Computed values

Ga7Al3 (C2/m) by hybrid DFT (HSE06) (remark: doubtful: it includes the strain energy of another functional's geometry) -> E_f 0.07 eV/atom
Cu4IrTa (No. 216) by DFT-PBEsol -> E_f -0.15 eV/atom
Cr5MgTe8 (No. 216) by SevenNet-0 (machine-learned potential) -> E_f -0.31 eV/atom
Nb2V3Ru (Cmmm) by PET-OMAD-S (machine-learned potential) -> E_f -0.13 eV/atom
ZnMg2O3 (No. 36) by MACE-MPA-0 (machine-learned potential) -> E_f -2.37 eV/atom
ZrGeO4 (No. 125) by DFT (r2SCAN) -> E_f -2.76 eV/atom
Pd4SeS7 (No. 156) by vdW-DF-C09 (remark: doubtful: it includes the strain energy of another functional's geometry) -> E_f -0.43 eV/atom
RhRuZrMg (No. 216) by SevenNet-0 (machine-learned potential) -> E_f -0.61 eV/atom
Sn5As4P (I4/mmm) by DFT (r2SCAN) -> E_f -0.03 eV/atom
PtSnTiSe6 (No. 149) by hybrid DFT (HSE06) (remark: doubtful: it includes the strain energy of another functional's geometry) -> E_f -0.67 eV/atom
Bi4Ca4SrBa3S2 (No. 38) by DFT-PBEsol -> E_f -1.33 eV/atom
Nb6Mn7 (R-3m) by DFT-PBEsol -> E_f -0.15 eV/atom